Calculated properties

1. Na3GdBr6 (space group P2_1/c, no. 14): r2SCAN+rVV10 theoretical Na capacity of the first oxidation plateau 114 mAh/g, Na capacity of the first reduction step 19 mAh/g